DFT results

compound, system, method, remark, Si 2p CLS vs. the same atom with the defect absent [eV], initial-state contribution to the Si 2p core-level shift relative to the same atom without the defect [eV], final-state (screening) contribution to the Si 2p binding energy shift relative to the same atom in the defect-free structure [eV]
nitrogen-containing SiO₂ on the (001) surface of silicon, "Si atom (bonded to 1 H at 1.50 Å, 1 N at 1.75 Å and 2 Si at 2.33 to 2.35 Å; bonded to the added H; 1.3 Å into the Si from the interface) at a regular Si-Si bond with added 2 H (charge 0; 1.3 Å into the Si from the interface) in a stack", PBEsol ΔSCF on HSE06 geometries, atoms' shifts narrowly missed their lab check; one small model of the interface; the frozen core made Si's shifts 12% too large in test molecules, -0.03, -0.26, 0.23